Compound  System  Theory  Remark  d_min(O–W) [angstrom]  max. O-W bond distance [angstrom]  Length of the O-Mo bond to the adsorbed species [angstrom]
W(110) with one threefold-site O atom per two top-layer W atoms (2×1 periodicity)  surface O atom (bonded to 2 W, and to Mo of the adsorbate; 0.4 Å above the adsorbate-free surface's top heavy atom) beside reacted MoF6 (split into F5Mo (on O and W) and F (on W)), θ = 0.88 nm⁻²  r²SCAN+rVV10  other products may be lower  2.07  2.12  1.92